{"formula": "cubic CdTe", "xc": "hybrid DFT (HSE06)", "calculated lowest direct bandgap [eV]": 1.363, "experiment": "band gap = 1.5 eV (zinc blende)"}
{"formula": "orthorhombic Li3BiO4", "sg": "Pmn2_1", "xc": "HSEsol", "calculated lowest direct bandgap [eV]": 2.824}
{"formula": "trigonal MgCd4ZnS6", "sg": "P3m1", "case": "-1.2% isotropic strain within the (10-10) plane", "xc": "GLLB-SC", "calculated lowest direct bandgap [eV]": 2.742}
{"formula": "Li3SbO4", "sg": "I4/mmm", "case": "+2.4% biaxial strain in the (001) plane", "xc": "HSEsol", "calculated lowest direct bandgap [eV]": 3.673}
{"formula": "monoclinic HfZrO4", "sg": "P2_1", "case": "ε_biax = +1.6% in the (100) plane, all other strains zero", "xc": "HSE06@PBE", "calculated lowest direct bandgap [eV]": 5.713}
{"formula": "trigonal Mg6S5Se", "sg": "P3m1", "case": "ε_biax = +2% in the (10-10) plane, all other strains zero", "xc": "PBE0@PBE", "calculated lowest direct bandgap [eV]": 4.190}
{"formula": "Cd2SeTe", "sg": "P-4m2", "xc": "PBE0@PBE", "calculated lowest direct bandgap [eV]": 1.994}
{"formula": "orthorhombic LiInSeTe", "sg": "I2_12_12_1", "case": "ε_biax = +1.5% in the (001) plane, all other strains zero", "xc": "AM05", "calculated lowest direct bandgap [eV]": 1.476}